Task: estimate the hybrid DFT (HSE06) result for Cr4AgZnTe5Se3 [Cm] (remark: doubtful: it includes the strain energy of another functional's geometry).
Answer: energy of mixing from Cr4AgZnTe8 and Cr4AgZnSe8 in the F-43m structure 20.28 meV/atom